{"formula": "Au4PbSiSb4", "sg": "Amm2", "xc": "PBE", "remark": "doubtful: it includes the strain energy of another functional's geometry", "heat of formation [eV atom⁻¹]": 0.2}
{"formula": "Ga6SbPSe4", "sg": "C2/m", "xc": "PBEsol", "heat of formation [eV atom⁻¹]": -0.3}
{"formula": "Mn2AlB", "sg": "Pmn21", "xc": "MACE-MPA-0 (machine-learned potential)", "heat of formation [eV atom⁻¹]": -0.2}
{"formula": "SnC", "sg": "P3m1", "xc": "LDA", "remark": "doubtful: it includes the strain energy of another functional's geometry", "heat of formation [eV atom⁻¹]": 1.3}
{"formula": "InAlTe3", "sg": "P63/mmc", "xc": "PBEsol", "heat of formation [eV atom⁻¹]": -0.2}
{"formula": "ScTi4AlN2", "sg": "P-6m2", "xc": "MACE-MPA-0 (machine-learned potential)", "heat of formation [eV atom⁻¹]": -1.0}
{"formula": "Pb2STe", "sg": "C2/m", "xc": "PET-OMat-S (machine-learned potential)", "heat of formation [eV atom⁻¹]": -0.4}
{"formula": "SrTi2B2O7", "sg": "R32", "xc": "PBEsol", "heat of formation [eV atom⁻¹]": -2.7}
{"formula": "CdBe5Se6", "sg": "P3m1", "xc": "PET-OMAD-S (machine-learned potential)", "heat of formation [eV atom⁻¹]": -0.7}
{"formula": "CdZrNSb", "sg": "P3m1", "xc": "PET-OMat-S (machine-learned potential)", "heat of formation [eV atom⁻¹]": 0.0}
{"formula": "ZnIn2Se4", "sg": "Ama2", "xc": "SevenNet-0+D3(BJ) (machine-learned potential)", "heat of formation [eV atom⁻¹]": -0.6}
{"formula": "Mg2SiO4", "sg": "P-3m1", "xc": "PBE+D3", "remark": "doubtful: it includes the strain energy of another functional's geometry", "heat of formation [eV atom⁻¹]": -2.8, "observed": "Mg2SiO4 (forsterite, Pnma): formation enthalpy -2178 kJ/mol (298 K)"}